DFT results

Within PBEsol, a neutral Zr vacancy in CaHe2ZrF6 (Fm-3m) (40-atom cell, from the pure elements) (remark: doubtful: the cell's symmetry or starting geometry may have kept it from a lower structure) is found to have a formation energy of 24.21 eV. Within LDA, Cl<sub>i</sub><sup>0</sup> in Cl<sub>2</sub>F<sub>2</sub>PdRb<sub>2</sub> (Pmm2, no. 25) (28-atom supercell, elemental reference states) (remark: doubtful: it includes the strain energy of another functional's geometry) is found to have a formation energy of 0.01 eV. Within BEEF-vdW, Vac<sub>Ta</sub><sup>0</sup> (site 2 of 2) in AsNbPTa (Cc, no. 9) (32-atom supercell, elemental reference states) is found to have a formation energy of 3.42 eV. A neutral O vacancy in CdGa2O4 (P-42m) (28-atom cell, from the pure elements) was studied in HSE06 (remark: doubtful: it includes the strain energy of another functional's geometry), where its formation energy equals 4.02 eV. Y<sub>Pt</sub><sup>0</sup> in Al<sub>3</sub>Pt<sub>2</sub>Y (P-3m1, no. 164) (54-atom supercell, elemental reference states) was studied in HSE06 (remark: doubtful: it includes the strain energy of another functional's geometry), where its formation energy equals 3.62 eV. Within r2SCAN, Ag<sub>Ba</sub><sup>0</sup> in AgAuBa<sub>2</sub>Sb<sub>2</sub> (P-6m2, no. 187) (24-atom supercell, elemental reference states) is found to have a formation energy of 4.03 eV. Vac<sub>Cu</sub><sup>0</sup> (next to 5 Cu and 7 Pt) in CuPt<sub>2</sub> (P3m1, no. 156) (Pt-rich case, periodic cell with 36 atoms) was studied in HSE06 (remark: doubtful: it includes the strain energy of another functional's geometry), where its formation energy equals 0.83 eV. Vac<sub>Sn</sub><sup>0</sup> in Au<sub>2</sub>SnSrZn (I-4m2, no. 119) (25-atom supercell, elemental reference states) was studied in r2SCAN+SOC (remark: doubtful: it includes the strain energy of another functional's geometry), where its formation energy equals 1.38 eV. Within PBEsol, Vac<sub>Ca</sub><sup>0</sup> in BaCaGa<sub>2</sub>Si<sub>2</sub> (P6<sub>3</sub>/mmc, no. 194) (36-atom supercell, elemental reference states) is found to have a formation energy of 2.62 eV. Within r2SCAN+rVV10, a neutral Mg vacancy (next to 12 Co and 4 Mg) in Mg3HfCo8 (P3m1) (36-atom cell, from the pure elements) (remark: doubtful: it includes the strain energy of another functional's geometry) is found to have a formation energy of 2.34 eV. A neutral In vacancy (13-fold site) in Ni6AuAg3In2 (P3m1) (36-atom cell, from the pure elements) was studied in HSE06 (remark: doubtful: it includes the strain energy of another functional's geometry), where its formation energy equals 2.27 eV. Within LDA, Vac<sub>Hg</sub><sup>0</sup> (site 6 of 6) in CdHg<sub>6</sub>Te<sub>7</sub> (Cm, no. 8) (42-atom supercell, elemental reference states) (remark: doubtful: it includes the strain energy of another functional's geometry) is found to have a formation energy of 1.91 eV. Within r2SCAN+D3(BJ), F<sub>i</sub><sup>0</sup> in Bi<sub>2</sub>Sb<sub>2</sub>Se<sub>3</sub>Te<sub>3</sub> (C2/m, no. 12) (30-atom supercell, elemental reference states) (remark: doubtful) is found to have a formation energy of -2.07 eV. Vac<sub>Cu</sub><sup>0</sup> (next to 8 Al and 2 Ir) in Al<sub>8</sub>Cu<sub>2</sub>IrRu (P422, no. 89) (48-atom supercell, elemental reference states) was studied in PBEsol, where its formation energy equals 1.19 eV. Within r2SCAN, a neutral Nb-on-Mn antisite (site 1 of 4) in Nb3Mn8Ir (P3m1) (36-atom cell, from the pure elements) is found to have a formation energy of 0.86 eV. A neutral W-on-Ta antisite (site 3 of 3) in Ta5WAl2C4 (P-3m1) (48-atom cell, from the pure elements) was studied in HSE06 (remark: doubtful: it includes the strain energy of another functional's geometry), where its formation energy equals 2.15 eV. Fe<sub>Co</sub><sup>0</sup> in Co<sub>2</sub>FeS<sub>4</sub> (I4<sub>1</sub>/amd, no. 141) (28-atom supercell, elemental reference states) was studied in AM05 (remark: doubtful: it includes the strain energy of another functional's geometry), where its formation energy equals 0.17 eV. Vac<sub>Zn</sub><sup>0</sup> in Ca<sub>2</sub>Pd<sub>3</sub>Zn (R-3m, no. 166) (24-atom supercell, elemental reference states) was studied in rMS-RPBEl, where its formation energy equals 1.88 eV. Within MACE-MPA-0 (machine-learned potential), Ta<sub>Ti</sub><sup>0</sup> in O<sub>6</sub>Ta<sub>2</sub>Ti (P4<sub>2</sub>/mnm, no. 136) (36-atom supercell, elemental reference states) is found to have a formation energy of 1.64 eV. C<sub>i</sub><sup>0</sup> in As<sub>3</sub>GeTe<sub>3</sub>Y<sub>8</sub> (R-3m, no. 166) (30-atom supercell, elemental reference states) was studied in LDA (remark: doubtful: it includes the strain energy of another functional's geometry), where its formation energy equals 0.11 eV. Within HSE06, N<sub>i</sub><sup>0</sup> in C<sub>3</sub>Mo<sub>4</sub>Si (Pmm2, no. 25) (32-atom supercell, elemental reference states) (remark: doubtful: it includes the strain energy of another functional's geometry) is found to have a formation energy of 1.64 eV. Vac<sub>C</sub><sup>0</sup> (site 2 of 2) in CMoTi (R3m, no. 160) (24-atom supercell, elemental reference states) was studied in PET-OMat-S (machine-learned potential), where its formation energy equals 2.06 eV. Within MS0, a neutral Ca vacancy in CaIn5O8 (F-43m) (56-atom cell, from the pure elements) (remark: doubtful: it includes the strain energy of another functional's geometry) is found to have a formation energy of 4.52 eV. H<sub>i</sub><sup>0</sup> in PbSe<sub>5</sub>Sn<sub>4</sub> (C2/m, no. 12) (30-atom supercell, elemental reference states) was studied in HSE06 (remark: doubtful: it includes the strain energy of another functional's geometry), where its formation energy equals 1.32 eV.